* MgZr3Ir2NiZn2 (space group No. 38): DFT (PBEsol) DOS within ~0.2 eV of E_F 0.682 states/eV per atom, Voigt–Reuss–Hill shear modulus 49.04 GPa, isotropic Young's modulus in the Voigt–Reuss–Hill (VRH) scheme 132.2 GPa, ν_VRH 0.348, polycrystalline longitudinal elastic wave velocity v_l 4.669 km/s, v_t (polycrystal) 2.255 km/s
* tetragonal PtS, biaxially strained by +0.75% in the (001) plane: DFT-LDA calculated smallest direct gap 0.354 eV [experiment: PtS (tetragonal, B17, P42/mmc): band gap = 0.64 eV (polycrystal, thermal gap, p-type)]
* Mg4ZnCdO6 (space group No. 5): DD-PBE0 calculated band-gap energy 4.38 eV
* MnTe2 (space group No. 227): rev-vdW-DF2 DOS within ~0.4 eV of E_F 0.637 states/eV per atom, largest single-site spin moment (m_max) 2.968 μ_B, E − E(R-3m) 1.95 meV/atom [experiment: MnTe2 (pyrite, Pa-3): ordered moment = 5 μB (for Mn)]
* Sb2GaP2As (space group No. 107): MACE-MPA-0 (machine-learned potential) (remark: without LO-TO splitting) ω_max(Γ) 261 cm⁻¹
* ZrGeO4 (space group No. 65): r2SCAN meta-GGA minimum optical phonon frequency ω_min at the Γ point (imaginary modes negative) 132.1 cm⁻¹
* LaY3Ag4O4 (space group I4mm): optPBE-vdW DOS within ~0.4 eV of E_F 0.222 states/eV per atom
* VPtAl (space group No. 194), lattice fixed to that of MnPtAl: LAK DOS within ~0.2 eV of E_F 0.753 states/eV per atom, spin polarisation near the Fermi level 49.62 %, largest single-site spin moment (m_max) 2.025 μ_B
* Pb2SiS4 (space group No. 11): WC calculated smallest direct gap 1.675 eV
* Sn4H8N2S2 (space group C2/c), +2% biaxial strain in the (001) plane: HSE06 hybrid DFT calculated band-gap energy 2.62 eV
* NiAg2CuAl4 (space group No. 156): PET-OMat-S (machine-learned potential) c44 31.89 GPa, ν_VRH 0.337, polycrystalline longitudinal elastic wave velocity v_l 5.157 km/s, v_t (polycrystal) 2.555 km/s, Debye temperature from elastic constants 343.9 K
* Ca2TaO3 (space group No. 71), P = 12 GPa: AM05 DOS within ~0.2 eV of E_F 0.345 states/eV per atom
* LuInCr2O8 (space group No. 164): DFT (PBEsol) (remark: without LO-TO splitting) ω_max(Γ) 1015 cm⁻¹
* SrLa2Nb2O9 (space group I4/mmm): rMS-RPBEl m_e* 0.43 m₀
* RuIn2 (space group No. 123): r2SCAN meta-GGA bulk elastic modulus 116 GPa
* CaBi2S4 (space group R-3m): r2SCAN+D4 harmonic mean of the directional hole effective masses 0.852 m₀